First-principles data

Within HISS, HfSn2S3Se3 in R3, rhombohedral is found to have a computed bandgap of 1.43 eV.
Ga2MoWO8F2 in P-4m2 was studied in DFT (PBEsol), where its transverse elastic wave velocity in the polycrystal equals 2.981 km s⁻¹ and its θD from the mean sound velocity equals 420.1 K.
Within HSE06+D3, CdI2-type VI2 in P-3m1 (+3% uniaxial strain along [1-100], other dimensions held) is found to have a computed bandgap of 3.55 eV.
Within DFT (PBEsol), Cs5AgO2Te in P4/mmm, tetragonal is found to have a Voigt–Reuss–Hill shear modulus of 7.74 GPa, a Young's modulus E in the Hill approximation of 20.55 GPa, a c11 of 33.87 GPa, a c12 of 9.04 GPa, a c13 of 13.71 GPa and a c33 of 39.70 GPa.
Within PET-OMat-S (machine-learned potential), cobalt tantalum silicide (Co2TaSi3) in P-4m2, tetragonal is found to have a bulk modulus K of 179 GPa.
Within DFT (PBEsol), BaMg2P2O8 in P-3, trigonal is found to have a c33 of 102.2 GPa, a c44 of 21.44 GPa, a ν (Hill average) of 0.351, a longitudinal sound velocity vl (polycrystalline) of 5.759 km s⁻¹, a transverse elastic wave velocity in the polycrystal of 2.758 km s⁻¹ and a θD from the mean sound velocity of 372.4 K.
Within DFT (PBEsol), NbTi3N4 in Pmmm (remark: without LO-TO splitting) is found to have a maximum zone-center phonon frequency (no LO-TO splitting) of 607 cm^-1.
HfGe2 in Cmcm (-4.5% biaxial strain in the (010) plane, other dimensions held) was studied in r2SCAN meta-GGA, where its computed bandgap equals 0.00 eV. When unstrained HfGe2 (Cmcm) is measured, the band gap is 0 eV (a metal, no gap).